Calculated properties

At the DFT-PBEsol level, the band of the C-C stretch of CH bonded to two C (mixed with the skeletal bend at CH bonded to two C; bend of CH bonded to two C; the 4th highest in wavenumber of 4 such; one mode per cell) at the reacting site after the step O-H* + SiPh(OMe)3 → O-SiPh(OMe)2* + MeOH on hydroxylated α-cristobalite SiO$_2$(101) (single silanols, 4.9 OH/nm²) (simulation cell of 1.6 nm²) (remark: the product may have lower forms) shows an average length of the bonds undergoing the stretching vibration of 1.395 Å.
According to rev-vdW-DF2, the band of the As-H stretch of AsH2 bonded to Si (2 modes per cell) at the reacting site after the step AsH3(g) → AsH2* + H* (at the two atoms of one dimer (bare Si and bare Si)) on silicon (001) (clean, 2x1 reconstruction) (simulation cell of 2.4 nm²) (remark: the product may have lower forms) has an average length of the bonds undergoing the stretching vibration of 1.542 Å.